r2SCAN run on Pb5SSe3Te (I4mm, #107), -0.75% [001] uniaxial strain (remark: without LO-TO splitting) finished: maximum zone-center phonon frequency (no LO-TO splitting) = 201 1/cm
GAM run on Sc-Ni-Co-In compound ScNiCoIn (F-43m, #216), fixed ScIrCoIn cell finished: electronic DOS in a window of about ±0.2 eV centered on the Fermi energy = 0.525 states/eV per atom, ⟨vF⟩ = 3.911 10⁵ m/s, spin polarization near the Fermi level = 9.46 %, largest local spin magnetic moment μ_spin = 1.205 μ_B